Calculations on CaLa2CoO6 (P-1) with r2SCAN+U yield a mean Bader basin volume (Ca) of 10.3 Å³, a mean Bader basin volume (La) of 18.3 Å³, a mean Bader basin volume (Co) of 6.6 Å³ and a mean Bader basin volume (O) of 12.4 Å³.
With DFT-r2SCAN, we obtain for Mg2CuAu8 (Immm) a mean Bader basin volume (Mg) of 5.5 Å³, a mean Bader basin volume (Cu) of 10.9 Å³ and a mean Bader basin volume (Au) of 21.1 Å³.